Calculated properties

Calculations on H2O adsorbed on a full inhibitor layer of butylamine (bound by BuNH2 → C4H10N* + ½ H2; 2.5 per nm²) on bare Ru(0001) surface (surface cell area 1.57 nm²) with transition-state theory on rev-vdW-DF2//r²SCAN+rVV10 (remark: r2SCAN+rVV10 missed its lab check on layers' densities and losses) yield an Arrhenius activation energy of molecular desorption at 250 °C of 0.50 eV, a common logarithm of k_des in s⁻¹ for the molecularly adsorbed species leaving intact at 150 °C of 9.0, a common logarithm of k_des in s⁻¹ for the molecularly adsorbed species leaving intact at 250 °C of 10.2, a common logarithm of k_des in s⁻¹ for the molecularly adsorbed species leaving intact at 350 °C of 11.0 and a common logarithm of k_des in s⁻¹ for the molecularly adsorbed species leaving intact at 450 °C of 11.5.

With r2SCAN, we obtain for a Zn atom (bonded to 4 O; 2.37 Å from the defect) at an O vacancy holding one H (charge -1; as H on metal; the missing O was bonded to 2 In and 1 Ga; nearest metals In at 1.4 Å, In at 1.8 Å, Ga at 2.3 Å, Zn at 3.4 Å and Zn at 3.4 Å) in a-InGaZnO (In:Ga:Zn = 1:3:2) (remark: such values missed their lab check; a learned potential made the glass; metals trap two of the electrons, and in HSE06 such forms are almost never as stable as charge +1) a ⁶⁷Zn C_Q of 26.5 MHz and an electric field gradient asymmetry parameter of 0.55.

With r2SCAN, we obtain for Cu segregated at the Σ5 (210)[001] symmetric tilt grain boundary in fcc Al (segregation site: most compressed Al, boundary area per solute atom = 0.89 nm²) (remark: this method missed its lab check) a dopant or impurity segregation energy, bulk Al substitutional site as zero (negative if trapped) of 0.00 eV.

With HSE06, we obtain for Cr at the Mo position (Cr(Mo)) in 2H-MoSe₂ (remark: unreliable, as a larger cell changes the relaxation energy greatly; this method missed its lab check on levels) a structural relaxation energy after a defect of charge -1 captures a hole of 0.10 eV and a mean phonon energy Eph for capture of a hole by the -1 charge state of 23 meV.

With LDA, we obtain for rutile TiO₂ with 2 Al_Ti and 2 Li_i per 8-f.u. cell (lowest in energy of the arrangements tried, cell shape and volume relaxed, space group C2) (remark: not checked against measurements) a calculated energy band gap of 2.27 eV.

With transition-state theory on ωB97M-V//PBE0-D3(BJ), we obtain for the gas-phase reaction AlMe2(iBu) → AlHMe2 + Me2C=CH2 (remark: not checked against measurements) a log10(k∞/s⁻¹) at 200 °C of 0.1, a log10(k∞/s⁻¹) at 300 °C of 2.3 and a log10(k∞/s⁻¹) at 400 °C of 3.9.

Calculations on the elementary step CHC* + O* → C2* + OH* on W(110) with rev-vdW-DF2 (remark: this method missed its lab check) yield an activation energy relative to the separately adsorbed reactants of 1.83 eV.

Calculations on interstitial Si in Hf2Si (I4/mcm) with PBEsol + defect scattering theory (remark: not checked against measurements; another form has nearly the same energy) yield a Tr(Δρ0)/(3c) (c → 0) of 36.1 μΩ cm per at.%.

Calculations on [WO₂F₂(OH)(H₂O)]− in water (singlet state, distorted octahedral geometry) with B3LYP-D4/C-PCM with no outer waters yield a harmonic wavenumber of the highest-frequency mode of 3826 cm^-1.

With r2SCAN, we obtain for tetragonal (P42/nmc) HfO2 with Sn on 37.5% of the cation sites (stress-free, one quasi-random Hf20Sn12O64 cell) (remark: not checked against measurements; the tetragonal cell is distorted, and is tetragonal only on average) a shortest pseudocubic lattice parameter of 5.044 angstrom, a middle pseudocubic lattice parameter of 5.091 angstrom and a longest cell edge in the pseudocubic setting of 5.318 angstrom.

Calculations on a neutral Sb atom interacting with a second neutral Sb atom in vacuum (CM-frame energies, classical scattering off the repulsive wall of the lowest electronic state found) with scalar-relativistic MP2 (remark: not checked against measurements) yield a diffusion cross-section Q⁽¹⁾ at E = 100 eV of 5.64 Å² and a diffusion cross-section Q⁽¹⁾ at E = 300 eV of 3.68 Å².

Calculations on the 98 O atoms in a-InGaZnO (In:Ga:Zn = 2:2:1) (quenched structure 5, no defects) with r2SCAN (remark: not checked against measurements; a learned potential made the glass) yield a mean initial-state 1s binding energy of the 3 O atoms bound to 2 In and 2 Zn minus that of all O atoms of -0.07 eV, an initial-state contribution to the oxygen 1s binding-energy shift, averaged over the 3 atoms bonded to 3 In and referenced to the average of all oxygen atoms of -0.32 eV, a mean initial-state 1s binding energy of the 6 O atoms bound to 3 In and 1 Ga minus that of all O atoms of 0.02 eV, a mean initial-state 1s binding energy of the 4 O atoms bound to 3 In and 1 Zn minus that of all O atoms of 0.14 eV, a mean initial-state 1s binding energy of the 14 O atoms bound to 1 In and 2 Ga minus that of all O atoms of 0.07 eV and a mean deviation of the initial-state 1s binding energy from the all-oxygen average for the 5 oxygen atoms bonded to 1 In, 2 Ga and 1 Zn of 0.33 eV.